Cs<sub>2</sub>VSeS<sub>2</sub> in C2/m / r2SCAN+rVV10 / S 3p PDOS per atom integrated over occupied states: 4.8 / occupied S 3p band center relative to the valence band maximum: -2.90 eV
La<sub>3</sub>Y<sub>3</sub>Al<sub>22</sub> in Cm / r2SCAN meta-GGA / Al 3p PDOS per atom integrated over occupied states: 2.1 / Al 3p-band center vs. E<sub>F</sub> (occupied states): -3.52 eV
ScRh<sub>2</sub>Ga in P4/mmm / r2SCAN meta-GGA / Ga 4p PDOS per atom integrated over occupied states: 2.3 / Ga 4p-band center vs. E<sub>F</sub> (occupied states): -3.59 eV
Cs2TeCl4F2 in I4/mmm / r2SCAN+rVV10 / Cl 3p PDOS per atom integrated over occupied states: 5.5 / occupied Cl 3p band center relative to the valence band maximum: -2.34 eV / F 2p PDOS per atom integrated over occupied states: 5.6 / occupied F 2p band center relative to the valence band maximum: -3.87 eV
Li<sub>2</sub>Sn(OH)<sub>6</sub>·2H<sub>2</sub>O in P2<sub>1</sub>/c / r2SCAN meta-GGA / Sn 5s PDOS per atom integrated over occupied states: 0.7 / occupied Sn 5s band center relative to the valence band maximum: -6.25 eV / Sn 5p PDOS per atom integrated over occupied states: 1.0 / occupied Sn 5p band center relative to the valence band maximum: -3.63 eV / O 2p PDOS per atom integrated over occupied states: 5.1 / occupied O 2p band center relative to the valence band maximum: -2.26 eV
Yb(O<sub>2</sub>)F<sub>2</sub> in C2/m / r2SCAN+rVV10 / Yb 5d PDOS per atom integrated over occupied states: 0.9 / occupied Yb 5d band center relative to the valence band maximum: -5.76 eV / Yb 4f PDOS per atom integrated over occupied states: 13.2 / occupied Yb 4f band center relative to the valence band maximum: -1.53 eV / O 2p PDOS per atom integrated over occupied states: 4.0 / occupied O 2p band center relative to the valence band maximum: -4.84 eV
PtCu<sub>6</sub>Ga<sub>2</sub> in C2/c / r2SCAN meta-GGA / Ga 4p PDOS per atom integrated over occupied states: 2.6 / Ga 4p-band center vs. E<sub>F</sub> (occupied states): -4.30 eV
Ti2CP in P63/mmc / r2SCAN meta-GGA / Ti 3d PDOS per atom integrated over occupied states: 2.8 / Ti 3d-band center vs. E<sub>F</sub> (occupied states): -2.74 eV / C 2p PDOS per atom integrated over occupied states: 3.4 / C 2p-band center vs. E<sub>F</sub> (occupied states): -3.25 eV / P 3p PDOS per atom integrated over occupied states: 3.8 / P 3p-band center vs. E<sub>F</sub> (occupied states): -3.39 eV
Cu<sub>2</sub>MgSn<sub>3</sub>S<sub>8</sub> in R-3m / r2SCAN meta-GGA / Cu 3d PDOS per atom integrated over occupied states: 9.7 / occupied Cu 3d band center relative to the valence band maximum: -1.38 eV / Sn 5s PDOS per atom integrated over occupied states: 1.2 / occupied Sn 5s band center relative to the valence band maximum: -8.21 eV / Sn 5p PDOS per atom integrated over occupied states: 2.0 / S 3p PDOS per atom integrated over occupied states: 4.8
Ti<sub>4</sub>TaIn<sub>3</sub> in I4/mmm / r2SCAN meta-GGA / In 5p PDOS per atom integrated over occupied states: 2.5 / In 5p-band center vs. E<sub>F</sub> (occupied states): -2.80 eV
ErPtSb in F-43m / r2SCAN meta-GGA / Sb 5p PDOS per atom integrated over occupied states: 3.6 / occupied Sb 5p band center relative to the valence band maximum: -3.64 eV
Ba4HfIr3O12 in R-3m / r2SCAN meta-GGA / Ba 5p PDOS per atom integrated over occupied states: 5.9 / Ba 5p-band center vs. E<sub>F</sub> (occupied states): -12.16 eV / Hf 5d PDOS per atom integrated over occupied states: 1.8 / Hf 5d-band center vs. E<sub>F</sub> (occupied states): -4.43 eV / Ir 5d PDOS per atom integrated over occupied states: 6.7 / Ir 5d-band center vs. E<sub>F</sub> (occupied states): -3.89 eV
CsDyGeI<sub>6</sub> in P312 / r2SCAN+rVV10 / Cs 5p PDOS per atom integrated over occupied states: 6.0 / occupied Cs 5p band center relative to the valence band maximum: -7.61 eV / Dy 5d PDOS per atom integrated over occupied states: 1.8 / Ge 4s PDOS per atom integrated over occupied states: 2.0 / occupied Ge 4s band center relative to the valence band maximum: -6.05 eV / Ge 4p PDOS per atom integrated over occupied states: 1.8
SrGe in Pnma / r2SCAN meta-GGA / Ge 4s PDOS per atom integrated over occupied states: 1.6 / Ge 4s-band center vs. E<sub>F</sub> (occupied states): -8.48 eV / Ge 4p PDOS per atom integrated over occupied states: 3.5 / Ge 4p-band center vs. E<sub>F</sub> (occupied states): -2.36 eV
β-LaNi<sub>5</sub>H<sub>7</sub> / r2SCAN meta-GGA / H 1s PDOS per atom integrated over occupied states: 1.2 / H 1s-band center vs. E<sub>F</sub> (occupied states): -6.76 eV
Ru<sub>2</sub>GaGe in P4/mmm / r2SCAN meta-GGA / Ge 4s PDOS per atom integrated over occupied states: 1.2 / Ge 4s-band center vs. E<sub>F</sub> (occupied states): -9.81 eV / Ge 4p PDOS per atom integrated over occupied states: 2.5 / Ge 4p-band center vs. E<sub>F</sub> (occupied states): -4.59 eV
ScZrV<sub>2</sub>O<sub>6</sub> in P1 / r2SCAN+U / Sc 3d PDOS per atom integrated over occupied states: 1.2 / occupied Sc 3d band center relative to the valence band maximum: -5.25 eV / Zr 4d PDOS per atom integrated over occupied states: 1.8 / occupied Zr 4d band center relative to the valence band maximum: -5.80 eV / V 3d PDOS per atom integrated over occupied states: 3.3 / occupied V 3d band center relative to the valence band maximum: -2.09 eV
monoclinic UTl2KCl8 in P2/m / r2SCAN+rVV10 / K 3p PDOS per atom integrated over occupied states: 6.0 / occupied K 3p band center relative to the valence band maximum: -12.20 eV / Tl 6s PDOS per atom integrated over occupied states: 1.9 / occupied Tl 6s band center relative to the valence band maximum: -3.08 eV / Tl 6p PDOS per atom integrated over occupied states: 0.7 / U 6d PDOS per atom integrated over occupied states: 2.4
TiPdSb in Pnma / r2SCAN meta-GGA / Sb 5p PDOS per atom integrated over occupied states: 3.7 / Sb 5p-band center vs. E<sub>F</sub> (occupied states): -4.21 eV
Ti<sub>2</sub>(SO<sub>4</sub>)<sub>3</sub> in P-1 / r2SCAN+U / Ti 3d PDOS per atom integrated over occupied states: 2.1 / occupied Ti 3d band center relative to the valence band maximum: -3.53 eV / S 3p PDOS per atom integrated over occupied states: 1.2 / occupied S 3p band center relative to the valence band maximum: -8.62 eV / O 2p PDOS per atom integrated over occupied states: 4.9 / occupied O 2p band center relative to the valence band maximum: -5.29 eV
Li4PdHfO6 in C2 / r2SCAN meta-GGA / Pd 4d PDOS per atom integrated over occupied states: 7.9 / occupied Pd 4d band center relative to the valence band maximum: -3.62 eV / Hf 5d PDOS per atom integrated over occupied states: 1.8 / occupied Hf 5d band center relative to the valence band maximum: -3.43 eV / O 2p PDOS per atom integrated over occupied states: 5.1 / occupied O 2p band center relative to the valence band maximum: -2.34 eV
Rh4PdPt8 in C2/m / r2SCAN meta-GGA / Rh 4d PDOS per atom integrated over occupied states: 8.2 / Rh 4d-band center vs. E<sub>F</sub> (occupied states): -2.73 eV / Pd 4d PDOS per atom integrated over occupied states: 9.2 / Pd 4d-band center vs. E<sub>F</sub> (occupied states): -3.01 eV / Pt 5d PDOS per atom integrated over occupied states: 8.9 / Pt 5d-band center vs. E<sub>F</sub> (occupied states): -3.55 eV
Mg<sub>4</sub>PdCu<sub>3</sub> in P4/mmm / r2SCAN meta-GGA / Pd 4d PDOS per atom integrated over occupied states: 9.7 / Pd 4d-band center vs. E<sub>F</sub> (occupied states): -3.31 eV / Cu 3d PDOS per atom integrated over occupied states: 9.9 / Cu 3d-band center vs. E<sub>F</sub> (occupied states): -3.11 eV
AgAu<sub>4</sub>Sn in C2/m / r2SCAN meta-GGA / Sn 5p PDOS per atom integrated over occupied states: 2.9 / Sn 5p-band center vs. E<sub>F</sub> (occupied states): -4.36 eV
Y<sub>2</sub>RuGa in P4/mmm / r2SCAN meta-GGA / Ga 4p PDOS per atom integrated over occupied states: 2.2 / Ga 4p-band center vs. E<sub>F</sub> (occupied states): -1.88 eV
AgMo<sub>6</sub>Se<sub>4</sub>S<sub>4</sub> in P1 / r2SCAN meta-GGA / S 3p PDOS per atom integrated over occupied states: 4.5 / S 3p-band center vs. E<sub>F</sub> (occupied states): -4.00 eV
YAu4Al8Si in I4/mmm / r2SCAN meta-GGA / Si 3p PDOS per atom integrated over occupied states: 3.2 / Si 3p-band center vs. E<sub>F</sub> (occupied states): -3.77 eV
LiTl<sub>2</sub>CdBr<sub>5</sub> in Cmc2<sub>1</sub> / r2SCAN+rVV10 / Tl 6s PDOS per atom integrated over occupied states: 2.0 / occupied Tl 6s band center relative to the valence band maximum: -3.63 eV / Tl 6p PDOS per atom integrated over occupied states: 0.8 / Cd 4d PDOS per atom integrated over occupied states: 10 / occupied Cd 4d band center relative to the valence band maximum: -7.95 eV / Br 4p PDOS per atom integrated over occupied states: 5.5
LuCuSb<sub>2</sub> in P4/nmm / r2SCAN meta-GGA / Lu 5d PDOS per atom integrated over occupied states: 2.3 / Lu 5d-band center vs. E<sub>F</sub> (occupied states): -3.27 eV / Lu 4f PDOS per atom integrated over occupied states: 14 / Lu 4f-band center vs. E<sub>F</sub> (occupied states): -5.70 eV / Cu 3d PDOS per atom integrated over occupied states: 9.8 / Cu 3d-band center vs. E<sub>F</sub> (occupied states): -3.30 eV
Nb15MoO40F in C2 / r2SCAN meta-GGA / Nb 4d PDOS per atom integrated over occupied states: 2.5 / occupied Nb 4d band center relative to the valence band maximum: -3.77 eV / Mo 4d PDOS per atom integrated over occupied states: 3.4 / occupied Mo 4d band center relative to the valence band maximum: -4.14 eV / O 2p PDOS per atom integrated over occupied states: 4.8 / occupied O 2p band center relative to the valence band maximum: -2.45 eV
CsAgPtF<sub>6</sub> in P312 / r2SCAN meta-GGA / F 2p PDOS per atom integrated over occupied states: 5.6 / occupied F 2p band center relative to the valence band maximum: -3.94 eV
La2Rh2Sb in P4/mbm / r2SCAN meta-GGA / Sb 5s PDOS per atom integrated over occupied states: 1.5 / Sb 5s-band center vs. E<sub>F</sub> (occupied states): -9.57 eV / Sb 5p PDOS per atom integrated over occupied states: 3.5 / Sb 5p-band center vs. E<sub>F</sub> (occupied states): -3.01 eV